Computed values

Formula  Space group  Case  Method  E_strain [meV per atom]  Uniaxial tensile stress (negative in compression) [GPa]
Hf₅CN₄  I4/mmm, no. 139  -1.5% uniaxial strain parallel to [110]  PET-OMat-S (machine-learned potential)  4.277  -7.911